Simulation summary

According to r2SCAN+rVV10, Pd5PbSe2 in I4/mmm has a density of 10.11 g/cm³, an energy above competing phases of 41 meV/atom, a cohesive energy of 4.16 eV/atom and a states at Fermi level of 0.39 per eV per atom.
According to r2SCANh, rhombohedral CdSn2As2 (cadmium tin arsenide) in R-3m has a density of 6.76 g/cm³ and an energy above competing phases of 106 meV/atom.
At the r2SCAN+rVV10 level, tetragonal NaZn2InTe4 (sodium zinc indium telluride) in I-42m shows a density of 4.99 g/cm³, an energy above competing phases of 59 meV/atom and a cohesive energy of 2.72 eV/atom.
At the DFT-r2SCAN level, ramsdellite-type titanium dioxide (no spin) shows a density of 3.90 g/cm³ and a cohesive energy of 6.72 eV/atom. Experiment gives TiO2 (TiO2-R (ramsdellite), Pnma) a density of 3.87 g/cm³. Experiment gives TiO2 (phase not stated) a cohesive energy of 1913 kJ/mol (enthalpy of atomisation at 298.15 K).
At the DFT-r2SCAN level, Hf2Zn3Al in Pmm2 shows a density of 9.62 g/cm³, an energy above competing phases of 5 meV/atom, a cohesive energy of 3.81 eV/atom and a states at Fermi level of 0.40 per eV per atom.
At the r2SCAN+rVV10 level, Au2O(SeO3)2 in Pcca (no spin) shows a density of 6.31 g/cm³ and a cohesive energy of 3.45 eV/atom.
According to DFT-r2SCAN, monoclinic HfSn9O20 (hafnium tin oxide) in C2/m has a density of 7.14 g/cm³, an energy above competing phases of 11 meV/atom and a cohesive energy of 5.14 eV/atom.
According to DFT-r2SCAN, tetragonal Fe4Si (iron silicide) in I4/m has a density of 7.20 g/cm³, an energy above competing phases of 61 meV/atom, a cohesive energy of 4.79 eV/atom and a states at Fermi level of 0.46 per eV per atom.
At the DFT-r2SCAN level, orthorhombic Pr3Pd4Ge4 (praseodymium palladium germanide) in Immm shows a density of 8.56 g/cm³, an energy above competing phases of 38 meV/atom and a states at Fermi level of 0.61 per eV per atom.
At the DFT-HSE06 level, orthorhombic NS3Tb3 in Pnma shows a density of 6.57 g/cm³ and an energy above competing phases of 7 meV/atom.
At the r2SCAN+rVV10 level, rhombohedral AlMgNO in R3m shows a density of 3.06 g/cm³, an energy above competing phases of 122 meV/atom and a cohesive energy of 5.54 eV/atom.
According to DFT-r2SCAN, trigonal Y2Sc4O9 (yttrium scandium oxide) in P-3c1 has a density of 4.42 g/cm³, an energy above competing phases of 59 meV/atom and a cohesive energy of 7.13 eV/atom.
According to r2SCAN+rVV10, orthorhombic Cs2Ag2ZrTe4 (cesium silver zirconium telluride) in C222 has a density of 5.52 g/cm³, an energy above competing phases of -42 meV/atom and a cohesive energy of 3.59 eV/atom.
At the DFT-r2SCAN level, TiNiSi-type NbOsSi shows a density of 11.55 g/cm³, an energy above competing phases of -138 meV/atom, a cohesive energy of 7.04 eV/atom and a states at Fermi level of 0.64 per eV per atom.
At the r2SCAN+rVV10 level, monoclinic LiZr2Te4 (lithium zirconium telluride) in P2/m shows a density of 6.00 g/cm³, an energy above competing phases of -9 meV/atom, a cohesive energy of 4.48 eV/atom and a states at Fermi level of 0.38 per eV per atom.
According to r2SCAN+rVV10, monoclinic KCa8Mn15Sb16 (potassium calcium manganese antimonide) in Cm has a density of 4.89 g/cm³, an energy above competing phases of 51 meV/atom, a cohesive energy of 3.47 eV/atom and a states at Fermi level of 0.15 per eV per atom.